Q: What does r2SCAN give for CaCr2Se4 in #10?
A: The density is 4.77 g/cm³, the energy above competing phases is 32 meV/atom and the cohesive energy is 3.97 eV/atom.

Task: estimate the r2SCAN result for Hf2Ni2GaBi in #115 (NSP calculation).
Answer: density 11.42 g/cm³ and cohesive energy 5.03 eV/atom

Q: What does r2SCAN+D4 give for AgGeTeI in #31?
A: The density is 5.83 g/cm³.

Q: What does PBEsol give for zirconium diantimonide (ZrSb2) in #129?
A: The density is 7.79 g/cm³ and the states at Fermi level is 0.42 per eV per atom.

Task: estimate the r2SCAN+rVV10 result for Na2LiRhSn4 in #123.
Answer: density 6.17 g/cm³, energy above competing phases 44 meV/atom, cohesive energy 3.27 eV/atom and states at Fermi level 0.35 per eV per atom

Q: What does r2SCAN+rVV10 give for Zn2Se4O9 in #5?
A: The density is 4.68 g/cm³ and the cohesive energy is 3.64 eV/atom.

Q: What does r2SCAN+rVV10 give for LiYSb2 in #129?
A: The density is 5.83 g/cm³, the energy above competing phases is 14 meV/atom, the cohesive energy is 3.83 eV/atom and the states at Fermi level is 0.26 per eV per atom.

Task: estimate the r2SCAN result for Na2TaSbO6 in P21/m.
Answer: density 6.42 g/cm³, energy above competing phases 14 meV/atom and cohesive energy 5.30 eV/atom

Task: estimate the rev-vdW-DF2 result for CsBiF4 in #36.
Answer: density 4.99 g/cm³ and energy above competing phases 31 meV/atom

Task: estimate the r2SCAN result for LaB2C6 in #191.
Answer: density 3.54 g/cm³, cohesive energy 7.14 eV/atom and states at Fermi level 0.20 per eV per atom

Q: What does r2SCAN give for YAl2C2 in #194?
A: The density is 4.31 g/cm³, the energy above competing phases is 26 meV/atom, the cohesive energy is 5.74 eV/atom and the states at Fermi level is 0.15 per eV per atom.

Q: What does r2SCAN give for rubidium metaarsenite (RbAsO2) in #82?
A: The density is 3.79 g/cm³, the energy above competing phases is 22 meV/atom and the cohesive energy is 3.95 eV/atom.

Task: estimate the r2SCAN result for LiMgPd2Sb2 in #122.
Answer: density 6.68 g/cm³, energy above competing phases 24 meV/atom, cohesive energy 3.38 eV/atom and states at Fermi level 0.44 per eV per atom

Task: estimate the PBEsol result for KCu2Se2 in #139.
Answer: density 5.21 g/cm³ and states at Fermi level 0.50 per eV per atom

Task: estimate the r2SCAN result for Hf2Zn in I4/mmm.
Answer: density 11.98 g/cm³, energy above competing phases -14 meV/atom, cohesive energy 4.93 eV/atom and states at Fermi level 0.67 per eV per atom

Q: What does r2SCAN+rVV10 give for CaAlVO5 in #15?
A: The density is 3.60 g/cm³ and the cohesive energy is 6.24 eV/atom.